Simulation summary

At the r2SCAN ΔSCF level, an O atom (neighbours Ga at 2.00 Å (which has 5 O), In at 2.08 Å (6 O), Ga at 2.14 Å (6 O), In at 2.19 Å (6 O)) in amorphous In-Ga-O with In:Ga = 2:1 (no defects, quench #2) (remark: not checked against measurements; a learned potential made the glass) shows a XPS chemical shift ΔE<sub>b</sub> of the O 1s level relative to its mean in the defect-free film of 0.30 eV.
According to HSE06 ΔSCF on r2SCAN geometries, an O atom (neighbours Ga at 1.83 Å (which has 4 O), Ga at 1.93 Å (5 O), Ga at 2.08 Å (5 O)) in a-InGaZnO<sub>4</sub> model prepared by cooling at 270 K/ps (no defects, quench #5) (remark: not checked against measurements; a learned potential made the glass) has a XPS chemical shift ΔE<sub>b</sub> of the O 1s level relative to its mean in the defect-free film of 0.27 eV.